Calculated properties

Crystal	Space group	System	Method	Energy of formation [eV/atom]	expt.
HfB2O5	P21/c	-	DFT-HSE06	-2.93	-
Bi2AgPdTiNa	I212121	-	DFT-r2SCAN	-0.23	-
lithium yttrium magnesium selenide (LiYMg18Se20)	P3m1	-	r2SCAN+rVV10	-1.50	-
alpha-VO(SO4)	P4/n	-	r2SCAN+U+rVV10	-1.90	VO(SO4) (phase not stated): formation enthalpy -312.5 kcal/mol, or -1.936 eV/atom (298 K)
cubic Tl2O3	-	no spin	DFT-r2SCAN	-0.78	Tl2O3 (Ia-3): formation enthalpy -98 kcal/mol (298 K)
gold iodide (AuI)	Cmcm	-	r2SCAN+D4	-0.01	AuI (P42/ncm): formation enthalpy 0.0041 eV/atom (298 K)
Sc3As2Te	P-3m1	-	r2SCAN+rVV10	-1.57	-
Th(TeO3)2	P21/c	-	r2SCAN+rVV10	-2.18	-